1. Cu$_{2}$MgSnSTe$_{3}$ (space group Cm, no. 8): DFT (r2SCAN) (remark: doubtful) average electron effective mass 0.10 m_e